Pt5InSi (space group P4/mmm), (112) facet; r²SCAN; surface energy per unit area 1.6 J m-2
ordered Sr0.5Ca0.5HfO3 (space group Imm2), (010) facet; r²SCAN; surface energy per unit area 1.4 J m-2
TlTi8Nb8Sb7O48 (space group P1), (011) surface; r²SCAN; surface energy per unit area 0.9 J m-2
Mg2RhSi2 (space group C2/m), (10-1) facet; r²SCAN; surface energy per unit area 1.3 J m-2
Sc11Ru4 (space group Fm-3m), (110) surface; r²SCAN; surface energy per unit area 1.6 J m-2
Ta2Ru (space group I4/mmm), (105) surface; r²SCAN; surface energy per unit area 2.7 J m-2
Ga7SbSe20 (space group Cm), (001) facet; r2SCAN+rVV10; surface energy per unit area 0.2 J m-2
Ca16CoSi7O32 (space group P1), (001) facet; r²SCAN; surface energy per unit area 1.0 J m-2
Hf2CoAs (space group P21/m), (100) surface; r²SCAN; surface energy per unit area 1.6 J m-2
Hf4Ru5In (space group P4/mmm), (001) facet; r²SCAN; surface energy per unit area 2.0 J m-2
Fe4CoAl2 (space group R3m), (01-18) surface; r²SCAN; surface energy per unit area 2.3 J m-2
ScGeSi (space group Cmcm), (111) facet; r²SCAN; surface energy per unit area 1.0 J m-2
YMnIr (space group Imma), (001) surface; r²SCAN; surface energy per unit area 1.7 J m-2
WGa15Ge4Sb8Te4 (space group Cm), (001) facet; r2SCAN+rVV10; surface energy per unit area 0.7 J m-2
NaCeSe2 (space group R-3m), (10-14) facet; r²SCAN; surface energy per unit area 0.4 J m-2
La4Sn5Si2 (space group P2/m), (001) surface; r²SCAN (remark: perhaps lowered by a distortion); surface energy per unit area 0.7 J m-2
BaMn2P2 (space group I4/mmm), (001) facet; r²SCAN (remark: may be polar); surface energy per unit area 1.3 J m-2
Ag16In7SbB8S32 (space group I-4), (110) surface; r²SCAN; surface energy per unit area 0.3 J m-2
Sc3Bi2S (space group Immm), (103) facet; r²SCAN; surface energy per unit area 0.4 J m-2
B19 MoIr (space group Pmma), (100) facet; LDA; surface energy per unit area 3.0 J m-2
Ba4B11O20F (space group Cmc21), (001) surface; r²SCAN (remark: perhaps lowered by a distortion); surface energy per unit area 1.1 J m-2
Nb8Rh (space group I4/mmm), (310) facet; r²SCAN; surface energy per unit area 2.6 J m-2
chromium metaphosphate (space group Cc), (010) facet; r2SCAN+U+rVV10 (remark: perhaps lowered by a distortion); surface energy per unit area 1.7 J m-2
CdBeSe2 (space group Pna21), (120) surface; r2SCAN+rVV10; surface energy per unit area 0.5 J m-2
Hf3MnFe8 (space group R3m), (11-20) facet; r²SCAN; surface energy per unit area 2.5 J m-2
SrCaGe (space group P4/nmm), (101) facet; r²SCAN; surface energy per unit area 0.5 J m-2
K4CaBr6 (space group R-3c), (12-32) facet; r2SCAN+rVV10; surface energy per unit area 0.3 J m-2
Na4PbO4 (space group P-1), (011) surface; r²SCAN; surface energy per unit area 0.6 J m-2
Nb5Mo5Si6 (space group Cm), (11-2) facet; r²SCAN; surface energy per unit area 2.4 J m-2
Ca3Au2Bi2 (space group Immm), (001) facet; r2SCAN+rVV10; surface energy per unit area 0.5 J m-2
CaAl2O4 (space group Fd-3m), (311) surface; r2SCAN+rVV10; surface energy per unit area 1.2 J m-2
PbGe3S4 (space group Pm), (001) facet; r2SCAN+rVV10; surface energy per unit area 0.3 J m-2